Simulation summary

Task: estimate the r2SCAN+rVV10 result for C9H17NO6 [#4] (remark: without LO-TO splitting).
Answer: top zone-centre optical mode 3601 1/cm

Q: What does r2SCAN+rVV10 give for AgCd2GaSe4 [Pm] (remark: has imaginary modes; without LO-TO splitting)?
A: The top zone-centre optical mode is 258 1/cm.

Task: estimate the r2SCAN meta-GGA result for ZnRhF6 [#163] (remark: without LO-TO splitting).
Answer: top zone-centre optical mode 662 1/cm

Task: estimate the r2SCAN meta-GGA result for AlB2-type MnB2 [P6/mmm] (remark: without LO-TO splitting).
Answer: top zone-centre optical mode 876 1/cm